Relaxed structures from a DFT study of an As dangling bond (backed by two Ga) near the interface of Al2O3 on As-terminated GaAs(001)

They can include metastable forms and reference structures, such as a clean host or a free molecule. Learned potentials proposed many of the starting structures, and made any amorphous part.

A reaction's end (Al56As56Ga48H5O78, charge -1), relaxed in r2SCAN:
243
Lattice="11.3358 0 0 0 11.3358 0 -0.0883 -0.3394 31.3893" pbc="T T T"
As 9.579 3.442 0.196
As 3.637 3.556 0.273
As 1.157 6.571 0.312
As 7.514 7.297 0.344
As 0.861 0.401 0.398
H 0.086 5.512 0.52
As 10.306 10.024 0.558
As 4.842 10.145 0.736
As 6.549 0.586 0.936
Ga 8.539 5.299 1.483
Ga 11.168 2.499 1.719
Ga 2.707 5.277 1.731
Ga 5.362 2.68 1.772
Ga 0.029 8.067 1.853
Ga 5.875 8.17 1.902
Ga 2.746 11.008 1.906
Ga 8.561 10.931 2.098
As 7.051 3.954 3.059
As 4.229 6.731 3.102
As 1.325 3.849 3.204
As 9.832 6.681 3.171
As 4.116 1.155 3.306
As 1.43 9.482 3.288
As 9.921 1.13 3.351
As 7.128 9.527 3.476
Ga 8.396 2.551 4.632
Ga 5.634 5.31 4.554
Ga 11.259 5.283 4.611
Ga 2.709 2.52 4.728
Ga 2.849 8.059 4.665
Ga -0.008 10.948 4.691
Ga 5.592 11.023 4.7
Ga 8.527 8.036 4.762
As 4.22 3.921 6.049
As 1.368 1.033 6.125
As 7.038 1.093 6.077
As 9.845 3.905 6.077
As 1.379 6.668 6.055
As 7.019 6.661 6.092
As 4.203 9.543 6.08
As 9.925 9.522 6.106
Ga 5.612 2.492 7.497
Ga 11.26 2.455 7.498
Ga 2.797 5.286 7.503
Ga 8.441 5.28 7.533
Ga -0.004 8.102 7.511
Ga 5.627 8.125 7.494
Ga 2.795 10.948 7.535
Ga 8.467 10.961 7.483
As 4.225 1.048 8.919
As 9.871 1.03 8.921
As 1.374 3.852 8.904
As 7.031 3.866 8.943
As 4.205 6.714 8.911
As 9.878 6.706 8.915
As 1.384 9.517 8.939
As 7.054 9.535 8.9
Ga 5.619 5.305 10.344
Ga 11.292 5.272 10.323
Ga 8.448 8.107 10.35
Ga 11.286 10.931 10.35
Ga 5.654 10.961 10.335
Ga 2.794 2.446 10.352
Ga 8.46 2.442 10.35
Ga 2.791 8.098 10.364
As 1.381 1.009 11.748
As 9.856 3.893 11.743
As 4.23 9.527 11.726
As 7.077 1.018 11.77
As 4.205 3.903 11.752
As 1.372 6.654 11.759
As 7.034 6.688 11.788
As 9.855 9.512 11.763
Ga 5.678 2.509 13.128
Ga 11.278 2.46 13.117
Ga 2.781 5.268 13.243
Ga 8.445 5.268 13.248
Ga 11.242 8.036 13.156
Ga 5.602 8.12 13.19
Ga 2.825 10.92 13.168
Ga 8.477 10.929 13.239
As 4.272 1.087 14.477
As 1.392 9.408 14.493
As 9.957 1.033 14.558
As 1.365 3.782 14.585
As 7.02 9.479 14.627
As 7.068 3.811 14.677
As 9.886 6.649 14.671
As 4.203 6.726 14.66
Ga 0.116 10.906 15.9
Ga 5.643 11.04 15.941
Ga 2.847 2.388 15.99
Ga 5.522 5.179 16.044
Ga 8.548 2.354 16.103
Ga 11.255 5.099 16.068
Ga 2.638 8.013 16.106
Ga 8.531 8.155 16.104
As 9.579 10.072 17.121
As 3.674 10.114 17.161
As 1.846 0.553 17.39
As 3.869 4.077 17.439
As 10.08 3.55 17.531
As 7.025 6.664 17.484
As 7.107 0.881 17.552
As 1.263 6.514 17.591
H 0.178 7.566 17.691
H 6.049 1.972 17.792
H 4.867 3.074 17.988
Al 8.679 5.213 18.57
Al 10.074 9.853 19.389
Al 4.274 10.29 19.484
O 9.735 6.143 19.635
Al 6.419 7.416 19.698
O 10.933 8.358 19.984
O 5.129 8.777 20.026
O 5.327 0.328 20.068
O 8.467 10.167 20.126
Al 7.296 0.147 20.23
O 2.744 2.031 20.227
O 8.177 4.381 20.155
O 2.324 7.632 20.198
O 2.623 10.387 20.181
Al 1.508 0.609 20.368
O 5.489 3.281 20.428
Al 1.537 5.977 20.393
O 5.155 6.287 20.433
Al 1.247 9.132 20.371
O 0.097 10.682 20.363
Al 4.455 1.825 20.547
O 0.348 4.642 20.548
O 8.254 1.637 20.551
O 0.277 1.983 20.589
O 2.845 4.732 20.674
Al 3.994 7.599 20.704
Al 7.249 3.104 20.816
O 7.765 7.779 20.762
Al 1.547 3.325 20.866
Al 9.903 4.777 20.868
Al 9.608 7.442 20.878
Al 4.572 4.735 21.093
Al 9.996 1.685 21.254
Al 7.894 9.265 21.837
O 9.709 3.293 22.045
O 9.723 6.076 22.11
O 9.617 8.902 22.15
O 1.102 9.109 22.146
O 7.204 10.939 22.086
O 1.808 0.636 22.242
O 4.417 1.72 22.322
O 1.362 6.395 22.295
Al 10.946 10.122 22.34
O 10.141 0.398 22.446
O 3.811 7.732 22.439
O 7.019 2.964 22.596
O 1.519 3.474 22.805
O 4.814 4.56 22.821
Al 2.084 7.898 22.93
Al 3.427 0.406 22.99
O 4.175 10.265 22.983
O 6.707 8.541 23.161
Al 4.966 8.823 23.263
Al 5.451 2.643 23.422
Al 8.591 3.099 23.401
Al 1.389 1.836 23.488
Al 1.336 5.126 23.51
Al 7.507 0.251 23.712
Al 9.54 5.985 23.819
O 8.651 1.567 24.186
O 11.183 10.311 24.152
O 6.02 0.972 24.348
Al 10.051 0.409 24.447
O 8.535 4.551 24.362
O 2.763 1.171 24.465
O -0.004 1.762 24.492
O 11.138 5.455 24.502
O 2.731 5.648 24.513
O 8.762 7.41 24.451
O 8.644 10.439 24.536
Al 4.592 5.092 24.552
O 2.063 8.46 24.614
Al 6.756 7.688 24.813
O 4.977 3.363 24.931
O 4.944 8.255 24.938
O 6.308 5.954 25.015
Al 9.13 8.92 25.314
Al 0.787 9.502 25.335
Al 7.542 4.933 25.833
Al 3.479 9.021 25.766
O 4.256 10.613 25.943
Al 5.612 0.394 25.976
Al 2.857 0.556 26.144
Al -0.002 2.001 26.244
Al 10.851 5.107 26.275
Al 2.678 6.068 26.302
O 7.595 8.535 26.263
O 10.739 8.773 26.268
O 1.919 10.341 26.327
O 4.1 5.071 26.432
O 10.32 0.554 26.467
O 9.066 5.643 26.629
Al 4.734 3.433 26.706
O 10.656 3.484 26.693
O 4.453 1.545 26.81
O 1.679 1.843 26.812
O 6.982 0.086 26.917
O 1.078 5.662 26.94
O 3.137 7.702 26.933
O 6.57 3.89 26.958
Al 7.742 8.408 27.989
Al 11.131 8.746 28.078
Al 10.32 0.403 28.238
O 3.806 3.197 28.395
Al 8.889 5.63 28.407
Al 1.629 2.36 28.547
O 7.475 6.739 28.51
Al 6.934 0.167 28.631
O 9.43 8.654 28.608
O 0.198 10.415 28.639
Al 4.433 1.436 28.718
Al 6.817 3.594 28.729
O 1.024 7.649 28.671
Al 2.952 7.726 28.73
O 11.133 1.873 28.779
O 8.494 4.006 28.915
O 10.545 5.475 28.912
Al 1.026 5.757 28.874
O 5.13 -0.21 28.992
O 6.237 1.951 28.977
O 8.802 0.066 29.091
O 2.638 0.938 29.07
O 2.893 5.923 29.059
O 1.09 3.915 29.189
O 7.126 9.557 29.213
O 4.853 7.811 29.265
Al 10.552 3.596 29.383
O 5.664 4.889 29.389
O 2.937 9.452 29.354
Al 3.899 4.517 29.614
Al 1.749 10.776 29.556
Al 6.123 6.59 29.733
Al 4.752 9.567 29.722
Al 8.822 9.787 29.928
H 6.847 0.407 30.869

A reaction's end (Al56As56Ga48H5O78, charge -1), relaxed in r2SCAN:
243
Lattice="11.3358 0 0 0 11.3358 0 -0.0883 -0.3394 31.3893" pbc="T T T"
As 9.629 3.48 0.06
As 3.637 3.546 0.272
As 1.13 6.549 0.276
As 7.535 7.312 0.317
As 0.871 0.407 0.383
H 0.062 5.492 0.505
As 10.32 10.029 0.559
As 4.853 10.16 0.739
As 6.562 0.597 0.924
Ga 8.575 5.289 1.414
Ga 11.161 2.529 1.64
Ga 2.704 5.284 1.704
Ga 5.375 2.688 1.763
Ga 0.035 8.076 1.824
Ga 5.894 8.186 1.885
Ga 2.752 11.026 1.895
Ga 8.573 10.949 2.088
As 7.069 3.98 3.018
As 9.838 6.688 3.135
As 4.234 6.75 3.063
As 1.316 3.861 3.167
As 4.121 1.174 3.293
As 9.934 1.169 3.307
As 1.438 9.494 3.263
As 7.14 9.546 3.461
Ga 5.646 5.337 4.515
Ga 8.407 2.58 4.596
Ga 11.268 5.303 4.579
Ga 2.864 8.081 4.637
Ga 2.709 2.552 4.699
Ga 8.544 8.053 4.733
Ga 0 10.98 4.652
Ga 5.602 11.046 4.679
As 7.046 1.128 6.045
As 9.849 3.935 6.048
As 4.222 3.96 6.013
As 1.39 6.692 6.018
As 1.369 1.065 6.096
As 7.023 6.692 6.061
As 4.21 9.571 6.054
As 9.934 9.555 6.071
Ga 8.476 10.998 7.449
Ga 5.615 2.535 7.456
Ga 11.261 2.488 7.472
Ga 2.804 5.326 7.479
Ga 8.445 5.313 7.5
Ga 0.012 8.133 7.466
Ga 5.638 8.164 7.47
Ga 2.801 10.985 7.502
As 4.228 1.097 8.876
As 9.867 1.07 8.897
As 1.37 3.896 8.875
As 7.028 3.908 8.907
As 9.888 6.746 8.87
As 4.213 6.76 8.889
As 1.39 9.549 8.898
As 7.062 9.582 8.873
Ga 2.794 2.491 10.314
Ga 8.445 2.487 10.324
Ga 11.28 5.312 10.297
Ga 5.631 5.355 10.319
Ga 2.804 8.158 10.338
Ga 8.474 8.152 10.306
Ga 5.666 11.033 10.298
Ga 11.286 10.955 10.305
As 1.374 1.039 11.688
As 4.216 3.941 11.713
As 9.825 3.945 11.72
As 1.369 6.707 11.715
As 7.071 6.739 11.747
As 4.241 9.617 11.686
As 9.852 9.563 11.74
As 7.072 1.079 11.767
Ga 11.223 2.446 13.037
Ga 5.676 2.579 13.141
Ga 11.244 8.083 13.12
Ga 5.684 8.241 13.099
Ga 2.841 11.017 13.14
Ga 2.78 5.312 13.173
Ga 8.479 10.985 13.234
Ga 8.423 5.311 13.27
As 1.338 3.766 14.444
As 1.386 9.497 14.431
As 4.26 1.179 14.503
As 4.268 6.829 14.487
As 9.928 1.092 14.575
As 7.016 9.578 14.64
As 7.036 3.868 14.733
As 9.886 6.724 14.665
Ga 11.189 5.021 15.916
Ga 2.803 8.182 15.919
Ga 0.135 10.974 15.884
Ga 5.665 -0.154 16.011
Ga 2.802 2.5 15.999
Ga 5.476 5.342 16.013
Ga 8.539 8.259 16.111
Ga 8.461 2.311 16.223
As 1.882 6.073 16.995
As 9.65 10.118 17.135
As 3.675 10.189 17.154
As 1.845 0.613 17.396
As 3.677 4.368 17.427
As 10.088 3.59 17.52
As 7.053 6.756 17.482
As 6.797 1.159 17.68
H 6.564 3.507 18.066
H 6.575 4.261 18.191
H 1.408 6.327 18.413
Al 8.656 5.215 18.597
Al 10.069 9.825 19.396
Al 4.23 10.251 19.495
O 9.722 6.12 19.681
Al 6.4 7.409 19.711
O 10.92 8.316 19.974
O 5.063 8.725 20.015
Al 7.301 0.149 20.074
O 5.258 0.251 20.126
O 8.451 10.134 20.104
O 8.181 4.358 20.192
O 2.247 7.493 20.232
O 2.568 10.307 20.18
O 2.721 1.992 20.258
Al 1.479 0.571 20.394
O 5.462 3.245 20.442
O 5.142 6.249 20.441
Al 1.202 9.071 20.395
O 0.065 10.65 20.418
O 8.286 1.606 20.537
Al 4.442 1.781 20.549
O 0.261 1.962 20.598
O 0.355 4.637 20.612
Al 3.952 7.537 20.7
Al 7.237 3.049 20.778
O 2.843 4.691 20.804
Al 1.546 5.917 20.771
O 7.746 7.762 20.785
Al 1.534 3.27 20.919
Al 9.884 4.761 20.91
Al 9.59 7.426 20.913
Al 4.595 4.695 21.127
Al 9.985 1.663 21.273
Al 7.884 9.284 21.815
O 9.716 3.273 22.069
O 7.213 10.938 22.076
O 9.75 6.062 22.164
O 9.609 8.91 22.151
O 1.076 9.058 22.174
O 1.771 0.615 22.275
O 4.389 1.7 22.338
O 3.781 7.71 22.437
Al 10.941 10.128 22.37
O 10.158 0.414 22.499
O 1.335 6.373 22.498
O 7.012 2.901 22.572
O 4.849 4.541 22.849
O 1.486 3.444 22.875
Al 3.403 0.392 23.01
Al 2.087 7.916 23.011
O 4.106 10.225 23.017
O 6.696 8.536 23.16
Al 4.956 8.808 23.258
Al 5.451 2.606 23.424
Al 8.568 3.067 23.394
Al 1.345 1.799 23.552
Al 7.512 0.232 23.699
Al 1.32 5.058 23.678
Al 9.544 5.937 23.881
O 8.635 1.557 24.219
O 11.205 10.331 24.185
O 6.016 0.934 24.353
O 8.502 4.512 24.36
Al 10.043 0.417 24.505
O 2.741 1.137 24.492
O 8.763 7.389 24.458
O 8.655 10.429 24.549
O -0.03 1.805 24.599
Al 4.613 5.061 24.576
O 11.109 5.365 24.632
O 2.763 5.601 24.58
O 2.065 8.47 24.676
Al 6.756 7.67 24.802
O 4.971 3.324 24.939
O 4.94 8.231 24.933
O 6.298 5.936 25.019
Al 9.126 8.902 25.316
Al 0.787 9.519 25.387
Al 7.513 4.894 25.827
Al 3.502 8.998 25.79
Al 5.624 0.364 25.985
O 4.259 10.592 25.969
Al 2.861 0.545 26.174
O 7.584 8.527 26.255
O 10.734 8.753 26.284
Al -0.011 1.989 26.37
Al 2.735 6.035 26.363
O 1.91 10.353 26.389
O 10.307 0.528 26.507
O 4.153 5.04 26.48
Al 10.834 5.113 26.45
O 9.011 5.617 26.609
Al 4.742 3.388 26.712
O 4.47 1.52 26.829
O 1.709 1.869 26.823
O 6.994 0.063 26.933
O 10.636 3.47 26.963
O 6.568 3.838 26.957
O 1.136 5.62 26.958
O 3.177 7.682 26.96
Al 7.723 8.407 27.979
Al 11.124 8.694 28.096
Al 10.336 0.33 28.274
O 3.774 3.157 28.419
Al 8.849 5.657 28.387
O 7.436 6.741 28.49
Al 6.948 0.14 28.646
Al 1.721 2.36 28.567
O 9.417 8.609 28.616
Al 4.452 1.402 28.735
Al 6.822 3.575 28.728
O 10.556 5.513 28.703
O 1.047 7.627 28.675
O 0.2 10.35 28.664
O 11.207 1.78 28.753
Al 2.968 7.713 28.752
O 8.493 4.021 28.878
Al 1.052 5.745 28.894
O 5.148 -0.233 29.001
O 6.245 1.935 28.99
O 8.81 0.021 29.116
O 2.668 0.896 29.071
Al 10.554 3.547 29.084
O 1.079 3.903 29.147
O 2.916 5.904 29.072
O 7.117 9.536 29.22
O 4.851 7.795 29.287
O 5.673 4.866 29.391
O 2.948 9.433 29.373
Al 3.913 4.495 29.624
Al 1.755 10.75 29.555
Al 6.116 6.575 29.737
Al 4.762 9.551 29.737
Al 8.808 9.732 29.953
H 6.856 0.421 30.858

A reaction's end (Al56As56Ga48H5O78, charge -1), relaxed in r2SCAN:
243
Lattice="11.3358 0 0 0 11.3358 0 -0.0883 -0.3394 31.3893" pbc="T T T"
As 9.634 3.479 0.058
As 3.64 3.541 0.275
As 1.133 6.546 0.274
As 7.539 7.313 0.313
As 0.876 0.406 0.38
H 0.067 5.489 0.51
As 10.325 10.028 0.558
As 4.859 10.159 0.737
As 6.568 0.596 0.921
Ga 8.584 5.291 1.41
Ga 11.17 2.531 1.636
Ga 2.712 5.286 1.702
Ga 5.384 2.688 1.76
Ga 0.044 8.078 1.821
Ga 5.902 8.19 1.884
Ga 2.76 11.029 1.891
Ga 8.581 10.952 2.086
As 7.078 3.983 3.013
As 9.847 6.691 3.132
As 4.243 6.753 3.06
As 1.324 3.864 3.165
As 4.13 1.176 3.291
As 9.943 1.172 3.304
As 1.447 9.496 3.26
As 7.15 9.55 3.459
Ga 5.658 5.342 4.511
Ga 8.419 2.586 4.592
Ga 11.279 5.309 4.576
Ga 2.876 8.087 4.633
Ga 0.011 10.985 4.648
Ga 2.72 2.557 4.696
Ga 8.556 8.057 4.731
Ga 5.613 11.052 4.677
As 7.059 1.135 6.041
As 9.861 3.94 6.044
As 4.234 3.967 6.009
As 1.403 6.699 6.014
As 1.381 1.07 6.092
As 7.035 6.697 6.058
As 4.222 9.577 6.051
As 9.947 9.56 6.067
Ga 8.491 11.006 7.444
Ga 5.63 2.545 7.452
Ga 11.275 2.495 7.468
Ga 2.819 5.336 7.475
Ga 8.461 5.32 7.497
Ga 0.027 8.141 7.463
Ga 5.653 8.172 7.465
Ga 2.816 10.994 7.498
As 4.245 1.106 8.871
As 9.882 1.078 8.893
As 1.387 3.903 8.869
As 7.043 3.916 8.905
As 4.227 6.771 8.885
As 9.905 6.754 8.866
As 1.404 9.559 8.894
As 7.078 9.59 8.867
Ga 2.815 2.504 10.307
Ga 8.459 2.492 10.32
Ga 11.298 5.319 10.291
Ga 5.65 5.372 10.313
Ga 2.821 8.172 10.335
Ga 8.493 8.165 10.299
Ga 5.683 11.04 10.293
Ga 11.303 10.967 10.303
As 1.398 1.051 11.681
As 4.239 3.954 11.705
As 9.841 3.95 11.711
As 1.387 6.718 11.707
As 7.087 6.763 11.741
As 4.259 9.63 11.685
As 9.867 9.576 11.737
As 7.09 1.08 11.766
Ga 11.242 2.451 13.026
Ga 5.694 2.586 13.131
Ga 11.264 8.097 13.11
Ga 5.706 8.267 13.106
Ga 2.865 11.036 13.141
Ga 2.812 5.335 13.162
Ga 8.436 5.323 13.249
Ga 8.495 10.989 13.244
As 1.352 3.796 14.416
As 1.411 9.507 14.419
As 4.277 1.205 14.511
As 4.307 6.836 14.488
As 9.955 1.097 14.567
As 9.891 6.739 14.645
As 7.061 3.874 14.714
As 7.026 9.599 14.67
Ga 11.214 5.059 15.888
Ga 2.85 8.217 15.899
Ga 0.143 10.965 15.878
Ga 5.711 -0.08 16.044
Ga 2.783 2.529 15.976
Ga 5.495 5.316 16.012
Ga 8.54 8.232 16.122
Ga 8.518 2.359 16.2
As 1.894 6.129 16.964
As 9.659 10.096 17.134
As 3.705 10.222 17.151
As 1.84 0.628 17.382
As 3.662 4.417 17.409
As 10.162 3.603 17.496
As 7.057 6.681 17.497
As 6.916 1.243 17.69
H 4.794 1.878 18.357
H 1.415 6.378 18.378
H 4.033 1.879 18.54
Al 8.698 5.187 18.58
Al 10.062 9.81 19.401
Al 4.235 10.228 19.504
O 9.72 6.102 19.69
Al 6.393 7.369 19.717
O 10.914 8.3 19.979
O 5.054 8.691 20.006
Al 7.292 0.122 20.119
O 5.298 0.209 20.128
O 8.186 4.311 20.142
O 8.441 10.106 20.105
O 2.236 7.474 20.237
O 2.566 10.297 20.184
O 2.676 1.98 20.318
Al 1.459 0.559 20.434
O 5.457 3.242 20.42
Al 1.197 9.057 20.401
O 0.059 10.632 20.427
Al 4.429 1.765 20.471
O 5.132 6.225 20.452
O 8.28 1.576 20.569
O 0.233 1.946 20.621
O 0.34 4.623 20.625
Al 3.943 7.512 20.705
Al 7.224 3.023 20.751
O 2.826 4.677 20.81
Al 1.532 5.902 20.783
O 7.738 7.734 20.788
Al 1.508 3.256 20.946
Al 9.87 4.739 20.917
Al 9.585 7.407 20.918
Al 4.58 4.669 21.124
Al 9.967 1.644 21.299
Al 7.876 9.252 21.822
O 9.7 3.263 22.077
O 7.212 10.909 22.084
O 9.73 6.04 22.169
O 9.601 8.885 22.156
O 1.069 9.041 22.179
O 1.753 0.583 22.303
O 4.397 1.678 22.292
O 3.773 7.693 22.441
Al 10.931 10.103 22.382
O 10.147 0.387 22.515
O 1.321 6.36 22.509
O 6.997 2.899 22.555
O 4.83 4.514 22.846
O 1.471 3.429 22.893
Al 3.411 0.387 22.997
Al 2.08 7.9 23.018
O 4.096 10.21 23.018
O 6.687 8.513 23.159
Al 4.947 8.793 23.26
Al 5.43 2.6 23.397
Al 8.542 3.055 23.393
Al 1.346 1.782 23.569
Al 7.502 0.215 23.703
Al 1.308 5.045 23.692
Al 9.532 5.92 23.888
O 8.622 1.544 24.215
O 11.182 10.297 24.197
O 6.001 0.915 24.343
O 8.487 4.497 24.362
Al 10.031 0.399 24.51
O 2.761 1.138 24.489
O 8.754 7.375 24.461
O -0.034 1.777 24.61
Al 4.604 5.042 24.573
O 11.098 5.354 24.642
O 2.758 5.59 24.581
O 8.64 10.414 24.558
O 2.059 8.453 24.683
Al 6.75 7.655 24.805
O 4.974 3.306 24.931
O 4.935 8.219 24.935
O 6.287 5.922 25.017
Al 9.122 8.889 25.319
Al 0.78 9.5 25.395
Al 7.501 4.879 25.827
Al 3.499 8.986 25.792
Al 5.619 0.352 25.979
O 4.254 10.579 25.975
Al 2.86 0.534 26.17
O 7.578 8.512 26.258
O 10.728 8.732 26.295
Al -0.019 1.969 26.38
Al 2.734 6.022 26.364
O 1.903 10.348 26.384
O 10.295 0.51 26.513
O 4.148 5.021 26.477
Al 10.826 5.103 26.463
O 8.997 5.601 26.607
Al 4.739 3.37 26.705
O 4.467 1.508 26.828
O 1.706 1.857 26.82
O 6.989 0.056 26.93
O 10.629 3.455 26.968
O 6.56 3.823 26.958
O 1.136 5.605 26.957
O 3.175 7.67 26.963
Al 7.717 8.393 27.981
Al 11.117 8.677 28.104
Al 10.33 0.311 28.279
O 3.767 3.143 28.419
Al 8.84 5.644 28.384
O 7.428 6.727 28.49
Al 6.944 0.129 28.644
Al 1.725 2.35 28.562
O 9.409 8.594 28.624
Al 4.448 1.388 28.733
O 11.206 1.764 28.747
Al 6.817 3.562 28.729
O 10.553 5.504 28.683
O 1.045 7.613 28.678
O 0.196 10.333 28.667
Al 2.966 7.7 28.754
O 8.488 4.009 28.879
Al 1.05 5.732 28.89
O 5.144 -0.245 28.998
O 6.241 1.923 28.991
O 8.803 0.004 29.121
O 2.666 0.883 29.07
Al 10.55 3.531 29.071
O 1.074 3.89 29.144
O 2.914 5.89 29.069
O 7.107 9.522 29.221
O 4.846 7.781 29.292
O 5.669 4.853 29.393
O 2.947 9.421 29.374
Al 3.91 4.482 29.622
Al 1.754 10.738 29.553
Al 6.113 6.563 29.739
Al 4.764 9.539 29.735
Al 8.797 9.715 29.961
H 6.857 0.421 30.854

A reaction's end (Al56As56Ga48H5O78, charge -1), relaxed in r2SCAN:
243
Lattice="11.3358 0 0 0 11.3358 0 -0.0883 -0.3394 31.3893" pbc="T T T"
As 9.654 3.453 0.053
As 3.651 3.528 0.273
As 1.11 6.529 0.265
As 7.547 7.29 0.297
As 1.016 0.454 0.414
H 0.051 5.474 0.535
As 10.289 10.04 0.507
As 4.914 10.17 0.718
As 6.617 0.611 0.9
Ga 8.589 5.271 1.383
Ga 11.253 2.494 1.569
Ga 5.412 2.677 1.745
Ga 2.72 5.288 1.682
Ga 0.004 8.127 1.754
Ga 5.92 8.193 1.858
Ga 2.846 11.073 1.863
Ga 8.602 10.926 2.04
As 7.092 3.979 3
As 4.255 6.755 3.038
As 1.341 3.863 3.147
As 9.864 6.691 3.102
As 1.478 9.51 3.194
As 4.189 1.184 3.307
As 9.97 1.166 3.253
As 7.163 9.55 3.442
Ga 8.445 2.57 4.539
Ga 5.668 5.343 4.481
Ga 11.293 5.313 4.539
Ga 2.872 8.097 4.583
Ga 0.037 10.98 4.586
Ga 2.742 2.558 4.671
Ga 8.575 8.056 4.695
Ga 5.646 11.048 4.67
As 7.09 1.139 6.022
As 9.866 3.938 6.006
As 4.248 3.971 5.996
As 1.416 6.704 5.986
As 7.047 6.701 6.035
As 4.224 9.572 6.023
As 9.97 9.565 6.035
As 1.392 1.066 6.062
Ga 5.646 2.539 7.414
Ga 11.274 2.493 7.414
Ga 2.827 5.343 7.439
Ga 0.04 8.142 7.422
Ga 5.659 8.176 7.428
Ga 8.517 11.014 7.405
Ga 8.472 5.318 7.457
Ga 2.824 10.989 7.462
As 4.254 1.103 8.845
As 1.374 3.907 8.825
As 9.913 6.757 8.837
As 7.084 9.611 8.83
As 9.902 1.078 8.878
As 7.056 3.914 8.881
As 4.235 6.776 8.864
As 1.411 9.559 8.875
Ga 2.789 2.496 10.232
Ga 8.495 8.187 10.228
Ga 8.472 2.493 10.284
Ga 11.302 5.32 10.254
Ga 5.655 5.365 10.269
Ga 2.824 8.172 10.306
Ga -0.019 10.966 10.278
Ga 5.687 11.039 10.262
As 4.188 3.958 11.633
As 1.412 1.05 11.665
As 7.101 1.084 11.747
As 9.854 3.945 11.699
As 1.385 6.717 11.689
As 7.092 6.79 11.678
As 4.259 9.633 11.674
As 9.867 9.569 11.711
Ga 11.278 2.459 13.005
Ga 5.621 2.573 13.014
Ga 2.801 5.329 13.136
Ga 8.48 5.411 13.148
Ga 11.261 8.091 13.087
Ga 5.697 8.241 13.06
Ga 2.864 11.03 13.129
Ga 8.503 10.979 13.212
As 1.376 3.778 14.429
As 1.41 9.491 14.417
As 10.041 1.03 14.534
As 4.292 1.208 14.504
As 6.827 4.139 14.469
As 4.272 6.857 14.474
As 7.048 9.544 14.623
As 9.913 6.726 14.661
H 7.7 3.079 15.39
Ga 11.232 5.02 15.901
Ga 2.822 8.199 15.897
Ga 0.181 10.936 15.882
Ga 5.675 11.121 15.93
Ga 2.804 2.508 15.995
Ga 5.411 5.406 16.043
Ga 8.544 8.217 16.124
Ga 8.812 2.118 16.355
As 1.893 6.098 17.006
As 9.659 10.098 17.153
As 3.706 10.197 17.167
As 1.869 0.615 17.394
As 3.666 4.384 17.452
As 7.059 6.67 17.517
As 10.25 3.594 17.608
As 7.09 0.882 17.656
H 6.093 2.06 17.829
H 1.403 6.332 18.419
Al 8.7 5.173 18.61
Al 10.044 9.82 19.44
Al 4.229 10.253 19.524
O 9.719 6.095 19.713
Al 6.385 7.38 19.74
O 10.896 8.305 19.989
O 5.054 8.716 20.028
O 5.276 0.279 20.13
O 8.425 10.111 20.147
O 8.172 4.311 20.166
O 2.56 10.294 20.195
Al 7.266 0.098 20.288
O 2.703 1.973 20.292
O 2.225 7.472 20.256
O 5.46 3.233 20.441
Al 1.183 9.055 20.422
O 0.058 10.635 20.433
Al 1.464 0.553 20.458
O 5.117 6.243 20.467
O 8.243 1.584 20.588
Al 4.419 1.782 20.607
O 0.241 1.944 20.639
O 0.343 4.619 20.659
Al 3.932 7.54 20.728
Al 7.228 3.047 20.838
O 2.83 4.666 20.834
Al 1.538 5.896 20.821
O 7.735 7.73 20.81
Al 9.875 4.739 20.95
Al 9.583 7.402 20.944
Al 1.515 3.251 20.976
Al 4.582 4.686 21.156
Al 9.967 1.641 21.318
Al 7.866 9.221 21.884
O 9.679 3.253 22.092
O 7.196 10.902 22.127
O 9.725 6.038 22.196
O 9.599 8.879 22.176
O 1.057 9.039 22.198
O 1.757 0.605 22.32
O 4.371 1.706 22.375
Al 10.922 10.101 22.427
O 10.132 0.38 22.522
O 1.315 6.354 22.537
O 3.752 7.71 22.462
O 6.995 2.9 22.614
O 1.463 3.428 22.922
O 4.842 4.536 22.87
O 4.144 10.243 22.944
Al 3.394 0.384 23.057
Al 2.061 7.897 23.055
O 6.666 8.511 23.175
Al 4.926 8.806 23.286
Al 8.555 3.05 23.446
Al 5.435 2.598 23.47
Al 1.325 1.783 23.618
Al 1.299 5.047 23.74
Al 7.497 0.209 23.763
Al 9.53 5.926 23.926
O 8.62 1.531 24.249
O 11.187 10.308 24.226
O 5.995 0.931 24.369
O 8.48 4.503 24.385
O 2.73 1.12 24.529
O 8.745 7.388 24.467
Al 10.027 0.39 24.58
Al 4.594 5.06 24.607
O 2.752 5.606 24.61
O 8.638 10.397 24.572
O -0.059 1.777 24.651
O 11.09 5.365 24.675
O 2.047 8.479 24.703
Al 6.727 7.66 24.829
O 4.934 3.32 24.963
O 6.279 5.93 25.027
O 4.911 8.237 24.953
Al 9.108 8.876 25.364
Al 0.763 9.506 25.447
Al 3.473 9.002 25.838
Al 7.493 4.895 25.855
Al 5.597 0.369 26.01
O 4.241 10.594 25.964
Al 2.841 0.55 26.228
O 7.547 8.515 26.261
O 10.71 8.735 26.328
Al -0.056 1.965 26.447
Al 2.731 6.028 26.413
O 1.904 10.345 26.422
O 10.272 0.481 26.533
O 4.159 5.048 26.498
Al 10.813 5.124 26.524
O 8.978 5.633 26.615
Al 4.724 3.389 26.744
O 4.452 1.521 26.841
O 1.686 1.885 26.823
O 6.987 0.068 26.923
O 10.579 3.464 26.971
O 6.555 3.825 26.963
O 1.137 5.601 26.98
O 3.16 7.68 26.989
Al 7.67 8.382 27.985
Al 11.082 8.674 28.166
Al 10.295 0.271 28.319
O 3.756 3.161 28.424
Al 8.821 5.67 28.399
O 7.384 6.716 28.477
Al 6.929 0.141 28.642
Al 1.705 2.353 28.574
O 10.542 5.525 28.648
O 9.353 8.586 28.629
O 11.171 1.754 28.702
Al 6.816 3.572 28.74
O 1.031 7.618 28.706
O 0.191 10.328 28.701
Al 4.438 1.408 28.755
Al 2.957 7.709 28.789
O 8.484 4.027 28.881
Al 1.038 5.734 28.934
O 5.133 -0.222 28.99
O 2.662 0.884 29.018
O 6.237 1.935 28.985
O 8.753 -0.046 29.13
Al 10.512 3.526 29.078
O 1.037 3.883 29.149
O 2.903 5.887 29.072
O 7.005 9.497 29.198
O 4.826 7.762 29.302
O 5.66 4.845 29.391
O 2.968 9.432 29.381
Al 3.905 4.489 29.644
Al 1.773 10.748 29.583
Al 4.818 9.535 29.717
Al 6.09 6.55 29.755
Al 8.684 9.655 30.027
H 6.912 0.488 30.841
